First-principles data

According to r²SCAN, tetragonal bismuth oxide bromide (#129) has a calculated band gap of 2.63 eV. Experimentally, it has a band gap of 2.64 eV (matlockite, indirect).
According to r²SCAN, MgTa2B4C (#194) has a formation energy of -0.55 eV per atom.
According to r2SCAN+U+rVV10, Rb2WI2Br4 (#139) has a formation energy of -1.15 eV per atom.
According to r2SCAN+U, RbNiO3 (P63/mmc) has a density of 4.24 g/cm³, an energy above competing phases of 220 meV/atom and a states at Fermi level of 0.83 per eV per atom.